DFT results

| Formula | Symmetry | System | Functional | CQ(¹¹B) [MHz] | Local spin population from Voronoi analysis [electrons] |
|---|---|---|---|---|---|
| h-BN | P63/mmc | Al on B's site next to Al on B's site, at the measured lattice, charge +1, spin 1/2, about C2 symmetry, nucleus: B with 3 N at 1.41 to 1.43 Å, 1.41 Å from the atom with the most spin | r²SCAN on HSE06 geometries | 3.92 | -0.005 |